| crystal | space group | case | functional | result |
|---|---|---|---|---|
| ordered Ta0.75Nb0.25W | Pmmm | Sc at the Ta position (ScTa) (site 1 of 2), with 8.33% scandium | r2SCAN meta-GGA | density of electronic states g(E) within roughly 0.4 eV on either side of the Fermi level 0.791 states/eV per atom |
| MnAu4Al2 | I4/mmm | neutral Mn-site vacancy (VMn), 28-atom cell, μi = μi(pure element) | PET-OMat-S (machine-learned potential) | formation energy E_f 0.56 eV |
| MgCu2SiS4 | Pmn21 | Cl at the S position (ClS) (site 2 of 3), 1 in every 16 substituted | r2SCAN meta-GGA | cell parameter a 7.508 Å; b lattice parameter 6.405 Å; lattice parameter c 6.305 Å; average nearest-neighbor distance at the 4-coordinate dopant site 2.528 Å; change in cell volume per atom 1.695 % |
| MgAuSb | F-43m | (110) face, 9.1 Å thick | SevenNet-l3i5 (machine-learned potential) | surface formation energy 0.41 J/m^2 |
| CrRh2 | - | (010)-oriented film, approximately 14 Å in thickness, {10-10}-oriented with respect to the parent hexagonal axes | HSE06 hybrid DFT | density of electronic states g(E) within roughly 0.2 eV on either side of the Fermi level 0.854 states/eV per atom |
| ZrNi2Si2 | I4/mmm | (100) face, 11.2 Å thick | vdW-DF-cx | work function φ 4.42 eV |
| Sb2Se3 | P21/c | two-dimensional crystal, layer number N = 1 | rVV10 | cleavage energy Ecl 0.44 J/m^2 |
| A15 Nb3Al | - | Y at the Nb position (YNb), 1 in every 24 substituted | HSE06 hybrid DFT | ΔE_sub 0.91 eV |
| VNbO4 | C2/m | (001) surface, 6.2 Å film | HISS | theoretical band-gap energy 3.92 eV |
| FeCo3Ga2 | P4/mmm | - | DFT (PBEsol) | density of electronic states g(E) within roughly 0.2 eV on either side of the Fermi level 0.462 states/eV per atom; spin polarisation near the Fermi level 14.40 %; largest atomic spin magnetic moment 2.815 Bohr magnetons |
| Hf2Pt9Bi | P4/mmm | - | DFT (PBEsol) | density of electronic states g(E) within roughly 0.4 eV on either side of the Fermi level 0.439 states/eV per atom |
| Ti10PdPt | C2/m | - | PET-OMAD-S (machine-learned potential) | Debye temperature (elastic) 248.9 K |